compound  symmetry  system  theory  remark  a_iso(²⁷Al) [MHz]  b(²⁷Al) = (A_∥ − A_iso)/2 [MHz]
w-aluminium nitride  -  Ga(Al)–V(Al), charge -1, spin 1, about C1 symmetry, nucleus: Al with 4 N at 1.87 to 1.90 Å, 1.87 Å from the atom with the most spin  PBEsol on HSE06 geometries  the isotropic part lacks core polarization  -11.0  0.49
α-aluminium oxide  R-3c, #167  Ni(i) center, charge +2, spin 1, about S6 symmetry, nucleus: Al with 6 O at 1.82 to 1.98 Å and 1 Ni at 2.24 Å, 2.24 Å from the atom with the most spin, mean of 2 alike  PBEsol on HSE06 geometries  the isotropic part lacks core polarization  -5.92  0.98